First-principles data

orthorhombic In2AlPSb2(010) (space group Imm2), film 4.4 angstroms in thickness / hybrid DFT (HSE06) / ionization potential 4.94 eV
trigonal lanthanum yttrium oxide(11-20) (space group P3m1), film 3.8 angstroms in thickness / DFT (PBE) / ionization potential 4.37 eV
Bi3SbTe6 (space group Pm), sheet, 2 layers / DFT (LDA) / ionization potential 5.15 eV
monoclinic GeBiSbTe4 (space group C2/m), 2D form, 1-layer / r²SCAN+rVV10 / ionization potential 5.18 eV
Sb4S3Te3 (space group Cm), sheet, 1 layer / DFT (LDA) (remark: doubtful) / ionization potential 6.06 eV
Cs2TeI6 (space group Fm-3m), (111) surface, 6.7 Å film / SCAN / ionization potential 6.04 eV
monoclinic Ga2Al3NP4(010) (space group Cm), film 3.7 angstroms in thickness / DFT (PBEsol) / ionization potential 5.89 eV
Sn2S3Se, point defect Se(S) (q = 0) (site 1 of 3) in a sheet, calculated in a cell of 36 atoms / r²SCAN+D3(BJ)-ATM / ionization potential 6.50 eV
monoclinic hafnium dioxide(010), film 5.2 angstroms in thickness / DFT (PBE) / ionization potential 3.92 eV
CdTiBr5Cl, sheet / DFT (PBE) / ionization potential 7.10 eV
trigonal In2AsSb(11-20) (space group P3m1), film 6.7 angstroms in thickness / hybrid DFT (HSE06) / ionization potential 5.38 eV
orthorhombic hafnium orthosilicate(010) (space group Cmmm), film 9.8 angstroms in thickness / DFT (LDA) / ionization potential 7.12 eV